C8H24Cl4N2Pb (Cmc2_1, orthorhombic), (100) face, top layer H, then 2 H, C and C, from the bulk band edges by HSE06 → ionization potential 5.8 eV
TlTaS3 (Pnma, orthorhombic) by r2SCAN with HSE06 band edges → p type limit above valence band 0.43 eV, n type limit below conduction band -0.14 eV